First-principles data

| Compound | Space group | System | Functional | Strain energy per atom [meV per atom] | Mean in-plane stress σ$_{∥}$ (positive = tensile) [GPa] |
|---|---|---|---|---|---|
| CuNi$_{3}$Zn$_{4}$ | #139 | biaxial ε$_{∥}$ = +1.6%, (001) plane | PET-OMat-S (machine-learned potential) | 1.843 | 1.361 |